Relaxed structures from a DFT study of Rh on Mg's site in MgZnO2 (Pmc21)

They can include metastable forms and reference structures, such as a clean host or a free molecule. Learned potentials proposed many of the starting structures, and made any amorphous part.

A periodic cell (Mg15O32RhZn16, charge -1, atomic moments summing to 2 μB), relaxed in r2SCAN with forces of up to 0.27 eV/Å left:
64
Lattice="-6.5291 5.614 5.1527 -6.5291 5.614 -5.1527 -6.5291 -5.614 5.1527" pbc="T T T"
Mg -9.773 4.681 -2.582
Mg -6.525 4.623 -2.392
O -9.751 6.554 -1.999
O -8.197 3.74 -1.918
O -4.853 3.74 -1.919
Mg -9.839 0.965 -0.015
Mg -6.526 0.968 -0.025
Mg -3.212 0.963 -0.015
Zn -11.452 3.8 -0.026
Mg -9.756 6.576 -0.029
Zn -11.359 9.347 -0.038
Rh -13.057 0.428 0.055
Zn -8.182 3.735 0.063
Zn -4.871 3.733 0.062
O -8.169 1.839 0.581
O -4.883 1.837 0.58
O -11.39 1.973 0.565
O -9.792 4.727 0.602
O -6.526 4.682 0.623
O -13.056 4.774 0.594
O -11.377 7.455 0.565
O -13.051 9.779 0.874
Zn -14.623 1.876 2.515
Zn -11.491 1.876 2.517
Mg -9.809 -0.931 2.569
Mg -6.526 -0.92 2.555
Zn -8.181 1.858 2.562
Zn -4.873 1.855 2.56
Mg -13.055 4.691 2.555
Mg -9.806 4.673 2.562
Mg -6.527 4.703 2.625
Zn -14.694 7.506 2.55
Zn -11.41 7.506 2.55
O -8.164 -1.794 3.14
O -4.889 -1.796 3.14
O -8.176 3.744 3.131
O -4.876 3.743 3.129
O -9.833 0.941 3.154
O -6.527 0.949 3.17
O -14.674 3.769 3.151
O -11.437 3.769 3.153
O -16.309 6.541 3.169
O -9.797 6.54 3.17
O -13.052 6.564 3.157
O -13.057 0.912 3.267
Zn -8.131 -1.813 5.126
Mg -9.824 0.964 5.125
Mg -6.526 1.019 5.144
Zn -8.219 3.738 5.118
Zn -14.678 3.758 5.136
Zn -11.435 3.757 5.137
Mg -13.056 0.973 5.244
O -8.191 -3.639 5.717
O -8.203 1.843 5.717
O -14.698 1.897 5.745
O -11.413 1.895 5.745
O -13.056 4.719 5.739
O -9.791 -0.887 5.754
O -16.3 4.707 5.753
O -9.811 4.706 5.755
Mg -9.776 -0.941 7.714
Zn -14.712 1.923 7.756
Zn -11.397 1.921 7.755
O -13.055 1.012 8.153

A periodic cell (Mg15O32RhZn16, charge +2, atomic moments summing to 0.9 μB), relaxed in r2SCAN with forces of up to 0.22 eV/Å left:
64
Lattice="-6.5291 5.614 5.1527 -6.5291 5.614 -5.1527 -6.5291 -5.614 5.1527" pbc="T T T"
Mg -6.524 4.509 -2.559
Mg -9.787 4.658 -2.577
O -8.178 3.737 -1.973
O -4.871 3.735 -1.97
O -9.785 6.533 -1.961
Zn -11.453 3.874 -0.061
Zn -11.298 9.271 -0.079
Mg -9.777 0.955 -0.042
Mg -6.527 0.98 -0.008
Mg -3.279 0.957 -0.042
Zn -8.157 3.747 0.016
Zn -4.895 3.748 0.018
Mg -13.055 6.605 0.011
Mg -9.769 6.557 0.025
Rh -13.058 0.856 0.355
O -8.18 1.867 0.584
O -4.876 1.867 0.585
O -11.474 1.954 0.569
O -13.056 4.734 0.623
O -9.806 4.678 0.595
O -6.527 4.742 0.596
O -11.4 7.467 0.599
O -13.045 10.145 0.563
Mg -6.525 -0.923 2.55
Mg -9.794 -0.955 2.576
Zn -14.773 1.935 2.628
Zn -11.343 1.934 2.629
Zn -8.15 1.856 2.565
Zn -4.904 1.856 2.566
Mg -6.525 4.65 2.594
Mg -13.055 4.682 2.599
Mg -9.798 4.666 2.561
Zn -14.701 7.471 2.587
Zn -11.411 7.469 2.589
O -13.057 0.874 2.808
O -8.143 -1.857 3.133
O -4.909 -1.858 3.134
O -8.168 3.749 3.132
O -4.882 3.749 3.131
O -9.799 0.92 3.191
O -6.527 0.93 3.192
O -14.686 3.769 3.194
O -11.423 3.769 3.193
O -16.355 6.534 3.159
O -9.755 6.534 3.159
O -13.057 6.554 3.177
Mg -13.056 0.949 5.024
Zn -8.132 -1.737 5.09
Zn -8.272 3.663 5.075
Mg -9.812 0.947 5.176
Zn -14.675 3.765 5.192
Zn -11.432 3.764 5.192
O -8.114 -3.652 5.721
O -9.777 -0.931 5.747
O -14.639 1.849 5.74
O -11.472 1.849 5.74
O -8.18 1.857 5.75
O -13.053 4.724 5.744
O -16.341 4.719 5.755
O -9.765 4.72 5.754
Mg -9.782 -0.947 7.713
Zn -14.668 1.88 7.744
Zn -11.443 1.878 7.744
O -13.057 0.878 8.626

A periodic cell (Mg39O80RhZn40, charge +1, atomic moments summing to 1.9 μB), relaxed in r2SCAN with forces of up to 0.12 eV/Å left:
160
Lattice="13.0582 0 0 6.5291 5.614 -10.3053 6.5291 11.228 5.1527" pbc="T T T"
Mg 9.805 10.294 -7.754
Mg 16.306 10.294 -7.755
Mg 6.53 4.553 -7.744
Mg 9.809 4.641 -7.736
Mg 13.059 4.65 -7.734
Mg 16.31 4.639 -7.737
Zn 8.261 7.531 -7.723
Zn 11.444 7.495 -7.748
Zn 14.674 7.492 -7.746
Zn 17.858 7.534 -7.725
Mg 13.057 10.278 -7.748
Mg 19.585 10.29 -7.741
O 6.529 6.52 -7.423
O 11.422 9.371 -7.154
O 14.69 9.369 -7.154
O 17.947 9.388 -7.161
O 21.223 9.386 -7.162
O 9.816 6.516 -7.142
O 13.058 6.525 -7.143
O 16.305 6.515 -7.143
O 13.055 12.15 -7.136
O 16.315 12.155 -7.138
O 19.582 12.157 -7.147
O 22.85 12.155 -7.139
Mg 6.529 6.563 -5.311
Zn 4.884 3.731 -5.174
Zn 8.177 3.734 -5.173
Zn 11.436 3.731 -5.156
Zn 14.68 3.729 -5.155
Mg 9.806 6.559 -5.167
Mg 13.059 6.574 -5.171
Mg 16.313 6.558 -5.166
Zn 8.162 9.366 -5.16
Zn 11.424 9.359 -5.158
Zn 14.688 9.358 -5.158
Zn 17.95 9.365 -5.159
Mg 13.059 12.178 -5.164
Mg 16.333 12.166 -5.168
Mg 19.587 12.189 -5.176
Mg 22.84 12.167 -5.169
Zn 14.777 14.912 -5.193
Zn 24.404 14.91 -5.195
Zn 17.969 14.966 -5.17
Zn 21.205 14.968 -5.171
O 8.139 7.456 -4.654
O 17.98 7.457 -4.653
O 6.53 4.715 -4.647
O 9.801 4.686 -4.573
O 13.059 4.699 -4.569
O 16.316 4.685 -4.574
O 11.426 7.473 -4.582
O 14.692 7.472 -4.582
O 9.787 10.303 -4.554
O 13.057 10.308 -4.565
O 16.326 10.302 -4.553
O 19.585 10.313 -4.578
O 11.414 13.061 -4.568
O 14.703 13.063 -4.567
O 17.956 13.088 -4.579
O 21.218 13.09 -4.58
O 13.061 15.743 -4.582
O 16.333 15.926 -4.555
O 19.587 15.928 -4.555
O 22.846 15.925 -4.557
Mg 6.528 4.667 -2.651
Zn 4.909 1.871 -2.599
Zn 8.153 1.87 -2.6
Mg 9.788 4.663 -2.604
Mg 13.058 4.674 -2.605
Mg 16.327 4.664 -2.604
Zn 8.145 7.479 -2.641
Zn 11.426 7.489 -2.593
Zn 14.689 7.489 -2.592
Zn 17.972 7.482 -2.639
Mg 9.788 10.264 -2.579
Mg 13.059 10.266 -2.594
Mg 16.33 10.264 -2.578
Mg 19.588 10.271 -2.608
Zn 11.411 13.057 -2.579
Zn 14.708 13.062 -2.578
Zn 17.963 13.084 -2.592
Zn 21.216 13.084 -2.594
Zn 11.412 1.877 -2.53
Zn 14.702 1.879 -2.527
O 4.903 3.756 -2.029
O 8.154 3.755 -2.03
O 11.429 3.763 -2.008
O 14.686 3.764 -2.004
O 6.529 6.526 -2.019
O 9.78 6.538 -2.018
O 13.057 6.535 -1.988
O 16.336 6.539 -2.019
O 8.149 9.354 -2.012
O 11.426 9.368 -2.006
O 14.692 9.367 -2.005
O 17.97 9.355 -2.01
O 9.774 12.134 -1.966
O 13.06 12.139 -1.988
O 16.344 12.136 -1.966
O 19.589 12.133 -1.977
O 11.409 14.954 -2.012
O 14.709 14.958 -2.011
O 17.963 14.961 -1.99
O 21.213 14.96 -1.99
Mg 3.321 0.935 -0.038
Mg 9.739 0.935 -0.037
Mg 6.53 0.956 -0.017
Zn 4.906 3.758 -0.033
Zn 8.146 3.759 -0.035
Zn 11.411 3.842 -0.037
Zn 14.701 3.84 -0.032
Mg 6.529 6.576 -0.043
Mg 9.78 6.602 -0.041
Mg 13.058 6.599 -0.018
Mg 16.336 6.601 -0.041
Zn 8.149 9.374 -0.016
Zn 11.43 9.371 -0.022
Zn 14.694 9.37 -0.021
Zn 17.974 9.371 -0.013
Mg 9.78 12.184 0.007
Mg 13.061 12.18 -0.017
Mg 16.34 12.184 0.006
Mg 19.589 12.181 -0.015
Rh 13.056 0.927 0.298
O 4.91 1.875 0.567
O 8.151 1.876 0.568
O 1.755 1.954 0.571
O 11.304 1.957 0.569
O 3.283 4.728 0.577
O 6.527 4.71 0.584
O 9.772 4.728 0.575
O 13.056 4.716 0.591
O 8.149 7.491 0.563
O 11.418 7.485 0.567
O 14.698 7.484 0.567
O 17.967 7.489 0.564
O 9.79 10.309 0.579
O 13.062 10.312 0.59
O 16.332 10.309 0.58
O 11.425 13.084 0.57
O 14.696 13.085 0.568
O 17.981 13.078 0.642
O 21.197 13.077 0.644
O 19.59 10.339 0.658
Zn 4.897 7.475 2.547
Zn 8.152 7.478 2.546
Mg 9.801 10.265 2.541
Mg 16.317 10.263 2.543
Zn 11.415 7.489 2.557
Zn 14.688 7.489 2.557
Mg 6.53 10.27 2.636
Mg 13.058 10.27 2.559
O 8.174 9.366 3.148
O 17.944 9.364 3.148
O 11.425 9.371 3.151
O 14.691 9.37 3.151
O 9.798 12.136 3.158
O 13.059 12.142 3.164
O 16.319 12.134 3.158
O 19.586 12.152 3.438

A periodic cell (Mg39O80RhZn40, charge +3), relaxed in r2SCAN with forces of up to 0.18 eV/Å left:
160
Lattice="13.0582 0 0 6.5291 5.614 -10.3053 6.5291 11.228 5.1527" pbc="T T T"
O 19.585 6.555 -7.872
Mg 13.058 10.288 -7.768
Mg 6.528 4.585 -7.678
Mg 9.808 4.642 -7.711
Mg 13.058 4.649 -7.71
Mg 16.307 4.64 -7.713
Zn 11.446 7.498 -7.718
Zn 14.669 7.495 -7.716
Mg 9.807 10.296 -7.712
Mg 16.306 10.296 -7.712
Mg 19.586 10.307 -7.702
Zn 8.226 7.532 -7.559
Zn 17.88 7.532 -7.577
O 11.432 9.375 -7.154
O 14.683 9.373 -7.153
O 9.793 6.526 -7.129
O 13.057 6.528 -7.132
O 16.321 6.523 -7.13
O 17.954 9.385 -7.144
O 21.217 9.388 -7.14
O 13.058 12.154 -7.143
O 16.302 12.167 -7.136
O 19.585 12.166 -7.121
O 22.87 12.167 -7.137
Zn 4.873 3.716 -5.153
Zn 8.182 3.716 -5.155
Mg 13.057 6.569 -5.16
Zn 11.437 9.357 -5.151
Mg 13.059 12.171 -5.172
Mg 16.321 12.179 -5.159
Mg 22.855 12.18 -5.16
Zn 14.854 14.876 -5.235
Zn 24.325 14.877 -5.233
Zn 11.434 3.721 -5.145
Zn 14.676 3.723 -5.148
Mg 9.823 6.552 -5.141
Mg 16.291 6.551 -5.144
Zn 8.174 9.401 -5.121
Zn 14.677 9.358 -5.149
Zn 17.94 9.395 -5.127
Mg 19.588 12.205 -5.15
Zn 17.982 14.97 -5.141
Zn 21.195 14.973 -5.148
O 6.527 4.651 -4.562
O 9.797 4.681 -4.559
O 13.056 4.694 -4.564
O 16.315 4.68 -4.56
O 8.196 7.495 -4.596
O 11.434 7.475 -4.566
O 14.682 7.475 -4.566
O 17.915 7.494 -4.592
O 13.057 10.316 -4.551
O 19.584 10.321 -4.565
O 11.44 13.096 -4.556
O 14.679 13.096 -4.558
O 17.944 13.096 -4.565
O 21.233 13.098 -4.569
O 13.056 15.928 -4.629
Mg 6.527 6.572 -4.468
O 9.808 10.32 -4.547
O 16.308 10.318 -4.549
O 16.31 15.937 -4.533
O 19.588 15.939 -4.53
O 22.866 15.935 -4.534
Zn 4.898 1.838 -2.593
Zn 8.158 1.837 -2.593
Mg 6.528 4.528 -2.56
Mg 9.794 4.644 -2.596
Mg 16.319 4.643 -2.596
Mg 13.056 4.672 -2.61
Zn 11.453 7.489 -2.577
Zn 14.668 7.487 -2.578
Mg 9.806 10.289 -2.567
Mg 13.059 10.267 -2.579
Mg 16.311 10.289 -2.57
Mg 19.586 10.286 -2.594
Zn 11.424 13.073 -2.556
Zn 14.697 13.076 -2.558
Zn 17.961 13.093 -2.577
Zn 21.221 13.093 -2.581
Zn 11.42 1.865 -2.542
Zn 14.694 1.867 -2.544
Zn 8.278 7.539 -2.545
Zn 17.839 7.537 -2.545
O 6.53 6.515 -2.227
O 4.867 3.718 -1.984
O 8.189 3.717 -1.984
O 11.439 3.746 -1.989
O 14.674 3.746 -1.989
O 9.82 6.507 -1.974
O 13.059 6.515 -1.954
O 16.297 6.505 -1.971
O 8.157 9.388 -1.993
O 11.426 9.362 -1.992
O 14.692 9.361 -1.993
O 17.957 9.386 -1.992
O 13.06 12.144 -1.977
O 19.59 12.145 -1.977
O 9.788 12.156 -1.962
O 16.331 12.156 -1.964
O 11.42 14.978 -1.999
O 14.695 14.979 -2
O 17.958 14.969 -1.976
O 21.216 14.969 -1.977
Mg 6.53 6.571 -0.15
Zn 11.426 3.9 -0.055
Zn 14.691 3.896 -0.056
Mg 3.337 0.915 -0.049
Mg 9.723 0.914 -0.05
Mg 6.53 0.964 0.012
Zn 4.901 3.746 -0.002
Zn 8.162 3.744 -0.002
Mg 9.798 6.584 0
Mg 13.058 6.609 0.013
Mg 16.318 6.581 0.002
Zn 8.144 9.38 0.006
Zn 11.433 9.362 -0.006
Zn 14.69 9.361 -0.007
Zn 17.97 9.377 0.005
Mg 9.778 12.179 0.009
Mg 13.059 12.167 -0.003
Mg 16.339 12.179 0.007
Mg 19.588 12.18 -0.02
Rh 13.06 0.939 0.338
O 1.6 1.873 0.505
O 11.461 1.871 0.509
O 6.531 4.723 0.541
O 8.135 7.469 0.513
O 17.982 7.466 0.514
O 4.884 1.87 0.596
O 8.178 1.869 0.596
O 3.257 4.685 0.614
O 9.801 4.689 0.612
O 13.059 4.697 0.621
O 11.419 7.478 0.6
O 14.698 7.477 0.6
O 9.789 10.302 0.582
O 13.06 10.303 0.611
O 16.33 10.304 0.582
O 11.421 13.073 0.583
O 14.697 13.073 0.583
O 17.979 13.072 0.646
O 21.195 13.073 0.645
O 19.586 10.337 0.658
Zn 4.917 7.466 2.507
Zn 8.141 7.468 2.506
Mg 9.806 10.258 2.534
Mg 16.311 10.258 2.534
Zn 11.419 7.5 2.587
Zn 14.693 7.5 2.587
Mg 6.528 10.273 2.623
Mg 13.057 10.269 2.58
O 8.167 9.36 3.142
O 17.948 9.358 3.143
O 11.419 9.38 3.184
O 14.696 9.381 3.18
O 9.779 12.123 3.168
O 13.057 12.144 3.194
O 16.335 12.123 3.168
O 19.587 12.142 3.45

A periodic cell (Mg39O80RhZn40, charge -1, atomic moments summing to 2 μB), relaxed in r2SCAN:
160
Lattice="13.0582 0 0 6.5291 5.614 -10.3053 6.5291 11.228 5.1527" pbc="T T T"
Mg 6.529 4.704 -7.71
Mg 9.783 4.668 -7.719
Mg 13.059 4.665 -7.725
Mg 16.333 4.668 -7.717
Zn 8.124 7.475 -7.674
Zn 11.41 7.471 -7.715
Zn 14.708 7.471 -7.718
Zn 17.996 7.475 -7.675
Mg 9.773 10.255 -7.7
Mg 13.058 10.254 -7.717
Mg 16.343 10.256 -7.7
Mg 19.587 10.273 -7.7
O 9.794 6.528 -7.085
O 13.06 6.537 -7.117
O 16.324 6.529 -7.086
O 11.42 9.361 -7.132
O 14.695 9.361 -7.132
O 17.969 9.377 -7.074
O 21.205 9.377 -7.074
O 13.059 12.129 -7.125
O 16.343 12.133 -7.098
O 19.59 12.145 -7.08
O 22.834 12.132 -7.098
O 6.531 6.529 -7.011
Zn 11.416 3.776 -5.155
Zn 14.704 3.772 -5.156
Zn 14.66 15.019 -5.151
Zn 24.511 15.018 -5.15
Zn 4.9 3.752 -5.125
Zn 8.158 3.751 -5.124
Mg 6.53 6.568 -5.064
Mg 9.789 6.582 -5.126
Mg 13.058 6.578 -5.146
Mg 16.327 6.583 -5.126
Zn 8.142 9.373 -5.095
Zn 11.421 9.365 -5.143
Zn 14.688 9.365 -5.144
Zn 17.971 9.372 -5.094
Mg 13.058 12.198 -5.15
Mg 16.328 12.195 -5.121
Mg 19.588 12.185 -5.106
Mg 22.847 12.194 -5.121
Zn 17.952 14.966 -5.12
Zn 21.226 14.966 -5.118
O 11.426 13.102 -4.568
O 14.691 13.103 -4.569
O 6.529 4.689 -4.487
O 9.783 4.716 -4.517
O 13.06 4.709 -4.539
O 16.334 4.717 -4.517
O 8.167 7.485 -4.516
O 11.43 7.485 -4.548
O 14.686 7.485 -4.548
O 17.95 7.485 -4.516
O 9.8 10.316 -4.533
O 13.056 10.32 -4.542
O 16.312 10.316 -4.535
O 19.586 10.332 -4.457
O 17.961 13.088 -4.511
O 21.215 13.087 -4.512
O 13.057 15.888 -4.493
O 16.324 15.917 -4.537
O 19.589 15.923 -4.542
O 22.851 15.919 -4.535
Zn 4.905 1.87 -2.553
Zn 8.152 1.869 -2.551
Zn 11.346 1.912 -2.597
Zn 14.769 1.912 -2.598
Mg 13.058 4.661 -2.564
Zn 11.428 7.494 -2.562
Zn 14.683 7.494 -2.562
Mg 9.804 10.282 -2.569
Mg 13.057 10.288 -2.571
Mg 16.311 10.283 -2.57
Zn 11.434 13.126 -2.582
Zn 14.684 13.127 -2.583
Mg 6.528 4.651 -2.522
Mg 9.787 4.672 -2.549
Mg 16.329 4.673 -2.549
Zn 8.168 7.484 -2.534
Zn 17.948 7.485 -2.535
Mg 19.587 10.301 -2.471
Zn 17.98 13.094 -2.501
Zn 21.197 13.09 -2.503
O 4.89 3.752 -1.954
O 8.167 3.751 -1.955
O 11.419 3.777 -1.969
O 14.697 3.777 -1.97
O 13.056 6.538 -1.956
O 8.184 9.368 -1.98
O 11.433 9.375 -1.973
O 14.681 9.376 -1.973
O 17.931 9.369 -1.981
O 9.814 12.15 -1.976
O 13.059 12.157 -1.966
O 16.304 12.152 -1.977
O 11.431 14.993 -1.957
O 14.685 14.994 -1.956
O 17.952 15.002 -1.988
O 21.223 14.999 -1.989
O 6.529 6.533 -1.942
O 9.805 6.54 -1.942
O 16.309 6.541 -1.944
O 19.588 12.16 -1.835
Rh 13.06 1.012 -0.57
Mg 3.215 0.95 0.022
Mg 6.529 0.954 0.02
Mg 9.845 0.951 0.023
Zn 4.874 3.727 0.042
Zn 8.185 3.728 0.039
Zn 11.463 3.711 0.035
Zn 14.657 3.71 0.034
Mg 9.812 6.55 0.028
Mg 16.306 6.55 0.026
Mg 6.53 6.551 0.032
Mg 13.059 6.576 0.015
Zn 8.2 9.325 0.001
Zn 17.918 9.323 0
Zn 11.434 9.359 0.018
Zn 14.685 9.359 0.019
Mg 9.823 12.185 -0.009
Mg 13.059 12.188 0.007
Mg 16.295 12.186 -0.009
Mg 19.587 12.181 0.23
O 19.587 10.199 0.521
O 4.885 1.841 0.603
O 8.174 1.842 0.6
O 3.251 4.691 0.633
O 6.53 4.672 0.617
O 9.809 4.69 0.633
O 13.06 4.725 0.637
O 8.176 7.443 0.603
O 17.942 7.442 0.602
O 11.431 7.481 0.611
O 14.688 7.481 0.611
O 9.804 10.314 0.618
O 13.059 10.317 0.624
O 16.315 10.315 0.618
O 11.441 13.094 0.609
O 14.677 13.093 0.609
O 17.88 13.138 0.552
O 21.295 13.135 0.552
O 1.669 1.898 0.703
O 11.392 1.898 0.702
Mg 6.527 10.159 2.497
O 19.585 12.104 2.491
Zn 4.88 7.448 2.594
Zn 8.181 7.451 2.595
Zn 11.438 7.482 2.604
Zn 14.685 7.483 2.603
Mg 9.793 10.27 2.596
Mg 13.058 10.272 2.6
Mg 16.323 10.27 2.596
O 8.171 9.334 3.153
O 17.944 9.332 3.153
O 11.428 9.363 3.187
O 14.689 9.363 3.188
O 9.815 12.14 3.196
O 13.057 12.141 3.201
O 16.3 12.14 3.197

A periodic cell (Mg39O80RhZn40, atomic moments summing to 2.8 μB), relaxed in r2SCAN:
160
Lattice="13.0582 0 0 6.5291 5.614 -10.3053 6.5291 11.228 5.1527" pbc="T T T"
Mg 6.529 4.635 -7.685
Mg 9.79 4.656 -7.723
Mg 13.058 4.66 -7.733
Mg 16.326 4.655 -7.724
Zn 8.162 7.485 -7.686
Zn 11.421 7.483 -7.727
Zn 14.688 7.484 -7.727
Zn 17.944 7.484 -7.685
Mg 9.79 10.27 -7.729
Mg 13.057 10.268 -7.728
Mg 16.324 10.27 -7.729
Mg 19.585 10.277 -7.722
O 6.525 6.521 -7.117
O 9.798 6.523 -7.11
O 13.056 6.531 -7.127
O 16.31 6.522 -7.11
O 11.423 9.366 -7.14
O 14.691 9.366 -7.14
O 17.957 9.374 -7.125
O 21.214 9.375 -7.125
O 13.056 12.141 -7.124
O 16.324 12.142 -7.121
O 19.584 12.149 -7.119
O 22.846 12.142 -7.122
Zn 11.427 3.755 -5.164
Zn 14.695 3.755 -5.163
Mg 13.056 6.571 -5.155
Zn 14.721 14.927 -5.159
Zn 24.452 14.926 -5.159
Zn 4.887 3.737 -5.128
Zn 8.169 3.737 -5.127
Mg 6.527 6.56 -5.141
Mg 9.795 6.567 -5.142
Mg 16.317 6.567 -5.141
Zn 8.152 9.358 -5.139
Zn 11.422 9.357 -5.148
Zn 14.686 9.357 -5.148
Zn 17.955 9.358 -5.138
Mg 13.059 12.174 -5.149
Mg 16.333 12.165 -5.148
Mg 19.587 12.182 -5.146
Mg 22.841 12.166 -5.149
Zn 17.955 14.965 -5.144
Zn 21.215 14.965 -5.145
O 13.061 4.699 -4.552
O 8.158 7.47 -4.566
O 11.426 7.474 -4.562
O 14.686 7.475 -4.562
O 17.955 7.47 -4.566
O 11.415 13.053 -4.558
O 14.703 13.054 -4.558
O 17.956 13.085 -4.556
O 21.219 13.084 -4.557
O 19.586 15.922 -4.552
O 6.529 4.688 -4.542
O 9.798 4.698 -4.537
O 16.321 4.699 -4.536
O 9.789 10.299 -4.545
O 13.055 10.303 -4.545
O 16.32 10.298 -4.544
O 19.584 10.313 -4.534
O 13.057 15.736 -4.489
O 16.321 15.919 -4.545
O 22.852 15.917 -4.546
Zn 4.902 1.867 -2.566
Zn 8.16 1.868 -2.565
Zn 11.395 1.892 -2.602
Zn 14.72 1.891 -2.6
Mg 6.529 4.656 -2.569
Mg 9.792 4.666 -2.568
Mg 13.058 4.661 -2.581
Mg 16.324 4.666 -2.566
Zn 8.155 7.487 -2.577
Zn 11.423 7.489 -2.576
Zn 14.682 7.488 -2.575
Zn 17.951 7.487 -2.576
Mg 9.797 10.269 -2.575
Mg 13.059 10.273 -2.573
Mg 16.32 10.268 -2.574
Mg 19.587 10.278 -2.561
Zn 11.433 13.093 -2.569
Zn 14.697 13.094 -2.569
Zn 17.963 13.095 -2.561
Zn 21.225 13.095 -2.562
O 4.895 3.751 -1.985
O 8.163 3.752 -1.985
O 11.425 3.76 -1.986
O 14.69 3.76 -1.986
O 6.525 6.531 -1.976
O 9.79 6.539 -1.972
O 13.053 6.532 -1.971
O 16.318 6.539 -1.972
O 8.164 9.366 -1.993
O 11.428 9.368 -1.983
O 14.688 9.367 -1.983
O 17.953 9.366 -1.991
O 9.8 12.139 -1.975
O 13.064 12.143 -1.966
O 16.327 12.139 -1.975
O 19.593 12.148 -1.955
O 11.416 14.971 -1.964
O 14.701 14.971 -1.963
O 17.956 14.984 -1.997
O 21.219 14.984 -1.997
Mg 3.289 0.945 -0.003
Mg 9.77 0.943 -0.002
Rh 13.058 0.917 -0.005
Mg 6.529 0.952 0.002
Zn 4.9 3.748 0.006
Zn 8.167 3.747 0.006
Zn 11.423 3.778 0
Zn 14.697 3.779 0.001
Mg 6.53 6.572 -0.001
Mg 9.793 6.584 0
Mg 13.058 6.58 0
Mg 16.325 6.583 0.001
Zn 8.17 9.359 -0.005
Zn 11.432 9.361 0.006
Zn 14.695 9.361 0.007
Zn 17.957 9.359 -0.003
Mg 9.803 12.181 -0.006
Mg 13.062 12.181 0.006
Mg 16.32 12.181 -0.007
Mg 19.591 12.189 0.026
O 1.751 1.939 0.649
O 4.909 1.863 0.589
O 8.151 1.862 0.588
O 11.307 1.938 0.65
O 3.278 4.717 0.604
O 6.533 4.7 0.604
O 9.786 4.718 0.605
O 13.06 4.71 0.61
O 8.16 7.48 0.588
O 11.427 7.48 0.592
O 14.691 7.48 0.593
O 17.959 7.479 0.588
O 9.797 10.311 0.604
O 13.063 10.309 0.61
O 16.328 10.311 0.604
O 19.592 10.298 0.583
O 11.43 13.081 0.598
O 14.693 13.081 0.599
O 17.942 13.102 0.562
O 21.239 13.102 0.564
Zn 4.892 7.471 2.576
Zn 8.161 7.471 2.576
Zn 11.422 7.485 2.582
Zn 14.687 7.484 2.583
Mg 6.529 10.243 2.552
Mg 9.792 10.271 2.574
Mg 13.058 10.269 2.582
Mg 16.325 10.27 2.575
O 19.587 12.15 2.985
O 8.164 9.358 3.161
O 11.423 9.368 3.17
O 14.693 9.367 3.17
O 17.953 9.357 3.161
O 9.794 12.142 3.18
O 13.06 12.141 3.184
O 16.324 12.142 3.181
